Computed values

Al2SbAs [R-3m] | PET-OMat-S (machine-learned potential) | shear modulus (Hill average): 29.70 GPa | Young's modulus (Hill average): 74.99 GPa | elastic constant C11: 95.34 GPa | elastic constant C12: 32.58 GPa | elastic constant C13: 27.04 GPa | elastic constant C33: 109.7 GPa